PET-MAD-S 1.6 (machine-learned potential) gives ordered Ta0.5Nb0.5Si0.5Ge0.5 (space group Pmm2) a bulk modulus of 167 GPa.

r2SCAN predicts that BaAu2SnO2Se2 (space group C2) has a lowest optical phonon at the zone centre (negative if imaginary) of 26.55 cm⁻¹.